First-principles data

Crystal	Symmetry	Method	Lattice thermal conductivity at 300 K by Slack's formula [W/(m K)]
Rb3Ag2GaS4	P21/c	Slack's formula on r2SCAN+rVV10's elastic constants	0.2